Sb:Hf0.5Zr0.5O2 in the antipolar Pbca phase, 12.5 cation% Sb, with compensating V_O on 3.12% of O sites, fully relaxed Hf14Zr14Sb4O62 supercell, one special quasi-random structure | HSE06 on r2SCAN+rVV10 geometries (remark: not checked against measurements) | top of the occupied states relative to that of the polar Pca2_1 phase, anion-aligned 0.16 eV | CBM relative to the polar Pca21 phase's CBM, anion-aligned -0.04 eV
a-Al2O3 with a surface OH coverage of 7.2 per nm², reaction O-H* + WCl5 → O-WCl4* + HCl at a full inhibitor layer of (dimethylamino)trimethylsilane (bound by SiMe3(NMe2) + H* → SiC3H9* + C2H7N; 2.7 per nm²), less one molecule per cell,, simulation cell cross-section 1.11 nm² | optB88-vdW//r2SCAN+rVV10 (remark: not checked against measurements; an unconfirmed saddle; one patch of a glass that a learned potential made; the slab has a lower form) | ΔE‡ relative to the separated reactants -1.51 eV | activation barrier from the adsorbed state 0.18 eV | transition-state destabilization by the inhibitor (positive if raised), inhibited minus uninhibited surface at their respective best sites -0.10 eV